First-principles data

DFT-r2SCAN run on H interstitial in amorphous In-Sn-O (In:Sn = 9:1), charge state +1, H forms a hydroxyl on an O with three In neighbours (2.24, 2.32, 2.43 Å), nearest other O 2.27 Å from H (remark: a learned potential made the glass; this method's wavenumbers just missed their lab check) finished: calculated harmonic O-H stretch frequency = 3724 cm⁻¹, O-H bond length = 0.967 Å, Bader charge of H = 0.55 e
DFT-r2SCAN run on H interstitial in amorphous In-Ga-O (In:Ga = 3:1), charge state +1, H forms a hydroxyl on an O with three In neighbours (2.18, 2.20, 2.33 Å), nearest other O 2.57 Å from H (remark: a learned potential made the glass; this method's wavenumbers just missed their lab check) finished: calculated harmonic O-H stretch frequency = 3678 cm⁻¹, O-H bond length = 0.971 Å, Bader charge of H = 0.61 e
DFT-r2SCAN run on interstitial H in amorphous In-Ga-Zn oxide (In:Ga:Zn = 1:3:2), charge -1, as a hydroxyl whose O is bonded to Zn at 2.04 Å, In at 2.19 Å, In at 2.33 Å, with the next O 1.85 Å from H (remark: a learned potential made the glass; this method's wavenumbers just missed their lab check) finished: calculated harmonic O-H stretch frequency = 3310 cm⁻¹, O-H bond length = 0.986 Å, Bader charge of H = 0.62 e
DFT-r2SCAN run on hydrogen interstitial (H_i) in a-In-Ga-Zn-O with In:Ga:Zn = 5:1:3, total charge -1, hydroxyl with metal–O distances 1.84 Å (Ga), 2.14 Å (Zn), 2.28 Å (In), H lying 1.54 Å from the nearest other O (remark: a learned potential made the glass; this method's wavenumbers just missed their lab check) finished: calculated harmonic O-H stretch frequency = 2556 cm⁻¹, O-H bond length = 1.026 Å, Bader charge of H = 0.64 e
DFT-r2SCAN run on interstitial H in amorphous InGaZnO4 (cooled at 3 K/ps), charge +1, as a hydroxyl whose O is bonded to Zn at 1.97 Å, Zn at 2.05 Å, In at 2.23 Å, with the next O 1.77 Å from H (remark: a learned potential made the glass; this method's wavenumbers just missed their lab check) finished: calculated harmonic O-H stretch frequency = 3271 cm⁻¹, O-H bond length = 0.988 Å, Bader charge of H = 0.59 e
DFT-r2SCAN run on H interstitial in amorphous In-Ga-O (In:Ga = 2:1), q = +1, hydroxyl site: O coordinated by Ga (2.04 Å), In (2.32 Å), In (2.39 Å), next O 2.48 Å away from H (remark: a learned potential made the glass; this method's wavenumbers just missed their lab check) finished: calculated harmonic O-H stretch frequency = 3664 cm⁻¹, O-H bond length = 0.971 Å, Bader charge of H = 0.58 e
DFT-r2SCAN run on interstitial H in amorphous Ga-Zn oxide (Ga:Zn = 1:5), charge +1, as a hydroxyl whose O is bonded to Zn at 1.97 Å, Zn at 2.04 Å, Zn at 2.12 Å, with the next O 1.84 Å from H (remark: a learned potential made the glass; this method's wavenumbers just missed their lab check) finished: calculated harmonic O-H stretch frequency = 3289 cm⁻¹, O-H bond length = 0.987 Å, Bader charge of H = 0.60 e
DFT-r2SCAN run on H interstitial in amorphous In-Ga-O (In:Ga = 1:2), q = +1, hydroxyl site: O coordinated by Ga (1.85 Å), In (2.35 Å), In (2.49 Å), next O 1.65 Å away from H (remark: a learned potential made the glass; this method's wavenumbers just missed their lab check) finished: calculated harmonic O-H stretch frequency = 2831 cm⁻¹, O-H bond length = 1.013 Å, Bader charge of H = 0.65 e
DFT-r2SCAN run on H interstitial in amorphous Ga-Zn-O (Ga:Zn = 1:1), charge state -1, H forms a hydroxyl on an O with three Zn neighbours (1.97, 1.98, 2.26 Å), nearest other O 1.93 Å from H (remark: a learned potential made the glass; this method's wavenumbers just missed their lab check) finished: calculated harmonic O-H stretch frequency = 3552 cm⁻¹, O-H bond length = 0.973 Å, Bader charge of H = 0.60 e
DFT-r2SCAN run on H interstitial in amorphous In-Zn-O (In:Zn = 2:1), q = +1, hydroxyl site: O coordinated by Zn (1.99 Å), In (2.30 Å), In (2.46 Å), next O 1.99 Å away from H (remark: a learned potential made the glass; this method's wavenumbers just missed their lab check) finished: calculated harmonic O-H stretch frequency = 3394 cm⁻¹, O-H bond length = 0.983 Å, Bader charge of H = 0.59 e
DFT-r2SCAN run on hydrogen interstitial (H_i) in a-In-Ga-Zn-O with In:Ga:Zn = 4:2:3, hydroxyl on Ga and Zn (O–metal distances 1.87 and 1.96 Å in that order), charge -1, closest O to H outside the hydroxyl at 1.67 Å (remark: a learned potential made the glass; this method's wavenumbers just missed their lab check) finished: calculated harmonic O-H stretch frequency = 3032 cm⁻¹, O-H bond length = 0.999 Å, Bader charge of H = 0.63 e
DFT-r2SCAN run on H_i in a-In2O3, charge state -1, H forms a hydroxyl on an O with three In neighbours (2.14, 2.17, 2.27 Å), nearest other O 1.49 Å from H (remark: a learned potential made the glass; this method's wavenumbers just missed their lab check) finished: calculated harmonic O-H stretch frequency = 2457 cm⁻¹, O-H bond length = 1.029 Å, Bader charge of H = 0.63 e
DFT-r2SCAN run on interstitial H in amorphous In-Zn oxide (In:Zn = 5:1), charge +1, as a hydroxyl whose O is bonded to In at 2.24 Å, In at 2.37 Å, In at 2.46 Å, with the next O 2.45 Å from H (remark: a learned potential made the glass; this method's wavenumbers just missed their lab check) finished: calculated harmonic O-H stretch frequency = 3660 cm⁻¹, O-H bond length = 0.971 Å, Bader charge of H = 0.57 e
DFT-r2SCAN run on interstitial H in amorphous Ga2O3, charge +1, as a hydroxyl whose O is bonded to Ga at 1.89 Å, Ga at 2.02 Å, with the next O 1.7 Å from H (remark: a learned potential made the glass; this method's wavenumbers just missed their lab check) finished: calculated harmonic O-H stretch frequency = 3335 cm⁻¹, O-H bond length = 0.984 Å, Bader charge of H = 0.61 e
DFT-r2SCAN run on H interstitial in amorphous In-Zn-O (In:Zn = 1:2), charge -1, hydroxyl O bonded to Zn at 1.90 and 2.05 Å, next O at 1.55 Å from H (remark: a learned potential made the glass; this method's wavenumbers just missed their lab check) finished: calculated harmonic O-H stretch frequency = 2843 cm⁻¹, O-H bond length = 1.007 Å, Bader charge of H = 0.61 e
DFT-r2SCAN run on hydrogen interstitial (H_i) in a-In-Ga-Zn-O with In:Ga:Zn = 1:2:1, charge +1, hydroxyl O bonded to Ga at 1.92 and 1.99 Å, next O at 1.87 Å from H (remark: a learned potential made the glass; this method's wavenumbers just missed their lab check) finished: calculated harmonic O-H stretch frequency = 3413 cm⁻¹, O-H bond length = 0.981 Å, Bader charge of H = 0.61 e
DFT-r2SCAN run on interstitial H in amorphous In-Zn oxide (In:Zn = 1:1), charge -1, as a hydroxyl whose O is bonded to Zn at 2.04 Å, Zn at 2.11 Å, Zn at 2.14 Å, with the next O 2.02 Å from H (remark: a learned potential made the glass; this method's wavenumbers just missed their lab check) finished: calculated harmonic O-H stretch frequency = 3557 cm⁻¹, O-H bond length = 0.974 Å, Bader charge of H = 0.59 e
DFT-r2SCAN run on interstitial H in amorphous In-Ga-Zn oxide (In:Ga:Zn = 2:1:3), charge -1, as a hydroxyl whose O is bonded to Zn at 2.01 Å, In at 2.24 Å, with the next O 1.97 Å from H (remark: a learned potential made the glass; this method's wavenumbers just missed their lab check) finished: calculated harmonic O-H stretch frequency = 3507 cm⁻¹, O-H bond length = 0.977 Å, Bader charge of H = 0.59 e
DFT-r2SCAN run on interstitial H in amorphous In-Ga-Zn oxide (In:Ga:Zn = 1:4:1), charge -1, as a hydroxyl whose O is bonded to Ga at 1.86 Å, Zn at 1.93 Å, with the next O 1.58 Å from H (remark: a learned potential made the glass; this method's wavenumbers just missed their lab check) finished: calculated harmonic O-H stretch frequency = 3077 cm⁻¹, O-H bond length = 0.994 Å, Bader charge of H = 0.65 e
DFT-r2SCAN run on hydrogen interstitial (H_i) in a-In-Ga-Zn-O with In:Ga:Zn = 4:1:1, total charge +1, hydroxyl with metal–O distances 2.20 Å (In), 2.23 Å (Zn), 2.33 Å (In), H lying 2.45 Å from the nearest other O (remark: a learned potential made the glass; this method's wavenumbers just missed their lab check) finished: calculated harmonic O-H stretch frequency = 3619 cm⁻¹, O-H bond length = 0.974 Å, Bader charge of H = 0.58 e
DFT-r2SCAN run on H interstitial in amorphous In-Zn-O (In:Zn = 1:3), hydroxyl on Zn and In (O–metal distances 1.94 and 2.06 Å in that order), charge +1, closest O to H outside the hydroxyl at 1.66 Å (remark: a learned potential made the glass; this method's wavenumbers just missed their lab check) finished: calculated harmonic O-H stretch frequency = 3018 cm⁻¹, O-H bond length = 0.999 Å, Bader charge of H = 0.62 e
DFT-r2SCAN run on interstitial H in amorphous In-Ga oxide (In:Ga = 1:5), charge +1, as a hydroxyl whose O is bonded to Ga at 1.96 Å, In at 2.13 Å, with the next O 1.76 Å from H (remark: a learned potential made the glass; this method's wavenumbers just missed their lab check) finished: calculated harmonic O-H stretch frequency = 3235 cm⁻¹, O-H bond length = 0.989 Å, Bader charge of H = 0.63 e
DFT-r2SCAN run on H interstitial in amorphous In-W-O (In:W = 14:1), charge state +1, H forms a hydroxyl on an O with three In neighbours (2.23, 2.23, 2.37 Å), nearest other O 1.62 Å from H (remark: a learned potential made the glass; this method's wavenumbers just missed their lab check) finished: calculated harmonic O-H stretch frequency = 3036 cm⁻¹, O-H bond length = 0.997 Å, Bader charge of H = 0.61 e
DFT-r2SCAN run on hydrogen interstitial (H_i) in a-In-Ga-Zn-O with In:Ga:Zn = 2:1:2, charge +1, hydroxyl O bonded to In at 2.16 and 2.31 Å, next O at 2.67 Å from H (remark: a learned potential made the glass; this method's wavenumbers just missed their lab check) finished: calculated harmonic O-H stretch frequency = 3703 cm⁻¹, O-H bond length = 0.969 Å, Bader charge of H = 0.56 e